Calculated properties

reactant complex of the gas-phase oxidative addition Rh(MeCp) + NH3 → RhH(MeCp)(NH2), triplet; ωB97X-D3(BJ); relative entropy at 298 K and 1 bar (vs. separated reactants) -127.1 J/(mol K); Hirshfeld group charge Q of the atoms originating from the first reactant -0.20 e; integrated spin density on the atoms of reactant 1 1.94
reactant-complex minimum on the gas-phase potential energy surface for the oxidative addition RhCl(PF3) + SiH2Cl2 → RhH(SiHCl2)Cl(PF3), triplet; ωB97X-D3(BJ); relative entropy at 298 K and 1 bar (vs. separated reactants) -157.5 J/(mol K); Rh–Cl distance for the extra bond between the two reactants 2.74 Å; order of the additional rhodium-chlorine bond between the two reacting species from Mayer analysis 0.24; Hirshfeld group charge Q of the atoms originating from the first reactant -0.18 e; integrated spin density on the atoms of reactant 1 1.87